When AlN (aluminum nitride) (temperature: 300, grain: 20, mass of: Al, mass: 63.2) is calculated with Boltzmann equation in r²SCAN+rVV10, with Al's mass set to 63.2, the mean lattice thermal conductivity in grains of 20 nm at 300 K by the Boltzmann equation in r2SCAN, with one element's mass changed is 25.46 W/(m K).

We ran Boltzmann equation in r²SCAN, with Si's mass set to 72.6 on GeSiO4 (Cmmm) (temperature: 300, grain: 20, mass of: Si, mass: 72.6) and found that its mean lattice thermal conductivity in grains of 20 nm at 300 K by the Boltzmann equation in r2SCAN, with one element's mass changed is 14.34 W/(m K).

When orthorhombic zinc silicon nitride (Pna21) (temperature: 300, grain: 20, mass of: Zn, mass: 28.1) is calculated with Boltzmann equation in r²SCAN, with Zn's mass set to 28.1, the mean lattice thermal conductivity in grains of 20 nm at 300 K by the Boltzmann equation in r2SCAN, with one element's mass changed is 8.73 W/(m K).

We ran Boltzmann equation in r²SCAN, with Zn's mass set to 9 on ZnBeO2 (I-42d) (temperature: 300, grain: 20, mass of: Zn, mass: 9.0) and found that its mean lattice thermal conductivity in grains of 20 nm at 300 K by the Boltzmann equation in r2SCAN, with one element's mass changed is 19.09 W/(m K).

We ran Boltzmann equation in r²SCAN, with Be's mass set to 65.4 on ZnBeS2 (I-42d) (temperature: 300, grain: 20, mass of: Be, mass: 65.4) and found that its mean lattice thermal conductivity in grains of 20 nm at 300 K by the Boltzmann equation in r2SCAN, with one element's mass changed is 3.78 W/(m K).

When ZnHfN2 (P3m1) (temperature: 300, grain: 20, mass of: Hf, mass: 91.2) is calculated with Boltzmann equation in r²SCAN, with Hf's mass set to 91.2, the mean lattice thermal conductivity in grains of 20 nm at 300 K by the Boltzmann equation in r2SCAN, with one element's mass changed is 4.35 W/(m K).

When LiScS2 (P3m1) (temperature: 300, grain: 20, mass of: Li, mass: 23.0) is calculated with Boltzmann equation in r²SCAN+rVV10, with Li's mass set to 23, the mean lattice thermal conductivity in grains of 20 nm at 300 K by the Boltzmann equation in r2SCAN, with one element's mass changed is 3.06 W/(m K).

We ran Boltzmann equation in r²SCAN, with Be's mass set to 1 on BeSiO3 (R-3c) (temperature: 300, grain: 20, mass of: Be, mass: 1.0) and found that its mean lattice thermal conductivity in grains of 20 nm at 300 K by the Boltzmann equation in r2SCAN, with one element's mass changed is 8.18 W/(m K).

We ran Boltzmann equation in r²SCAN, with Hf's mass set to 118.7 on HfZrO4 (HZO) (Cmmm) (temperature: 300, grain: 20, mass of: Hf, mass: 118.7) and found that its mean lattice thermal conductivity in grains of 20 nm at 300 K by the Boltzmann equation in r2SCAN, with one element's mass changed is 7.84 W/(m K).

When 2H-copper aluminum oxide (P63/mmc) (temperature: 300, grain: 20, mass of: Cu, mass: 107.9) is calculated with Boltzmann equation in r²SCAN, with Cu's mass set to 107.9, the mean lattice thermal conductivity in grains of 20 nm at 300 K by the Boltzmann equation in r2SCAN, with one element's mass changed is 14.80 W/(m K).

We ran Boltzmann equation in r²SCAN, with Ti's mass set to 54.9 on TiGe2O6 (P42/mnm) (temperature: 300, grain: 20, mass of: Ti, mass: 54.9) and found that its mean lattice thermal conductivity in grains of 20 nm at 300 K by the Boltzmann equation in r2SCAN, with one element's mass changed is 7.03 W/(m K).